DFT results

* Ca_i in amorphous Ta2O5, charge state q = +2, lowest-energy site per supercell, averaged over supercells: r2SCAN (remark: this method missed its lab check; a learned potential made the glass) separation of the calcium atom from its closest neighbor 2.30 Å
* Ca dissolved interstitially in amorphous silicon nitride SiN:H with 20% H, charge state q = 0, lowest-energy site per supercell, averaged over supercells: r2SCAN (remark: this method missed its lab check; the glass is a bond-switching model; the guest binds to a flaw of the glass in some cells) separation of the calcium atom from its closest neighbor 2.26 Å
* Al (Fm-3m), Ca on Al's site at the top of the slip by 1/6[11-2] on (111): r2SCAN shortest interatomic distance from Ca at the site adjacent to the fault plane (closest site) 2.895 Å, nearest-neighbor distance of Ca far from the fault 2.921 Å, relaxation volume at a bulk-like site far from the fault plane 17.1 Å³
* single Ca impurity atom in fluorosilicate glass (FSG) (SiOF) with 7% F, charge state q = +2, lowest-energy site per supercell, averaged over supercells: r2SCAN (remark: this method missed its lab check; the glass is a bond-switching model) separation of the calcium atom from its closest neighbor 2.30 Å